Computed values

Calculations on a sulfur-for-nitrogen substitution neighboring a vacancy on the aluminum sublattice in 2H-AlN (charge 0, spin 1, about Cs symmetry, nucleus: Al with 4 N at 1.88 to 1.89 Å, 1.89 Å from the atom with the most spin, mean of 2 alike) with DD-PBE0 on HSE06 geometries yield a ²⁷Al quadrupolar coupling constant of 4.34 MHz and a spin density integrated over the atom's Voronoi cell of 0.003 electrons.

Calculations on a zirconium-for-aluminum substitution neighboring a zirconium-for-aluminum substitution in sapphire (Al<sub>2</sub>O<sub>3</sub>) (charge -1, spin 1/2, about Ci symmetry, nucleus: Al with 6 O at 1.83 to 2.11 Å, 2.77 Å from the atom with the most spin, mean of 2 alike) with r2SCAN on HSE06 geometries yield a ²⁷Al quadrupolar coupling constant of -7.76 MHz and a spin density integrated over the atom's Voronoi cell of 0.001 electrons.